When the reaction MoF5* + Si* → MoF4* + SiF* on Si-terminated tetragonal MoSi2(112) is calculated with optB88-vdW//rev-vdW-DF2 (remark: this method puts whole depositions too far uphill; the surface itself rearranges), the energy of reaction with all species adsorbed separately is -0.29 eV.
When the gas-phase reaction WO2(OiPr)2 → WO2(OiPr) + OiPr is calculated with ωB97M(2)//PBE0-D3(BJ) (remark: not checked against measurements), the BDE at 298 K is 460.7 kJ/mol.
When the reaction Si-O + NH3 → Si-NH2 + H-O of one molecule with one Si-O bond in organosilica glass (SiCOH) with Si:CH3 = 3:2 (model composition Si₂₇C₁₈O₄₅H₅₄) (lowest-lying among such bonds considered) is calculated with r2SCAN+rVV10 (remark: this method missed its lab check on reaction energies; the glass is a bond-switching model), the energy change on reaction, starting from the free gas and the gas-free glass (negative when favoured) is 0.05 eV.
We ran HSE06 on r2SCAN geometries on a Zn atom (bonded to 4 O; 2.53 Å from the defect) at interstitial H (charge +1; as a hydroxyl; nearest metals Zn at 2.5 Å, In at 2.6 Å, Ga at 3.0 Å, In at 3.0 Å and In at 3.2 Å) in amorphous InGaZnO₄ (remark: such values missed their lab check; a learned potential made the glass; includes a lasting rearrangement of the glass) and found that its ⁶⁷Zn NQCC (C_Q) is 27.0 MHz.
When wz-Al₀.₇₅Sc₀.₂₅N with a cation-site Ga concentration of 8.33% (biaxially strained (+1%) (0001) film, single Al₃₂Sc₁₂Ga₄N₄₈ SQS, coherent polarization reversal through the layered hexagonal phase) is calculated with DFT-r2SCAN (remark: not checked against measurements), the polarization reversal barrier is 250.2 meV per formula unit and the energy of the polarization-reversed state with respect to the starting state, for a fixed dopant arrangement is 5.0 meV per formula unit.
When an O atom (bonded to 1 In and 2 Zn; 3.80 Å from the defect) at interstitial H (charge -1; as a hydroxyl; nearest metals In at 2.7 Å, In at 2.8 Å, In at 2.9 Å, Ga at 2.9 Å and Ga at 2.9 Å) in amorphous In-Ga-Zn oxide (In:Ga:Zn = 2:1:1) is calculated with DFT-r2SCAN (remark: such values missed their lab check; a learned potential made the glass; metals trap two of the electrons, and in HSE06 such forms are almost never as stable as charge +1; includes a lasting rearrangement of the glass; the sign means little, as η is near 1), the ¹⁷O C_Q is -3.91 MHz and the quadrupolar asymmetry is 0.92.
We ran PBEsol at r2SCAN's lattice on Be on Si's site in diamond cubic Si [Fd-3m] (charge -2, Td symmetry, local vibrational mode: the only one, 3-fold degenerate) and found that its harmonic vibrational frequency (64-site supercell, single k-point) is 610 cm^-1.
When Si on Hf's site next to interstitial F in monoclinic HfO2 [P21/c] (charge -1, C1 symmetry) is calculated with PBEsol at r2SCAN's lattice, the length of the defect's Si-F bond is 1.541 Å.